Task: estimate the DFT (r2SCAN) result for orthorhombic gadolinium scandate.
Answer: angle from collinear of the spiral's nearest spins that turn 0.00 ° and twist of the spin spiral 0 ° per nm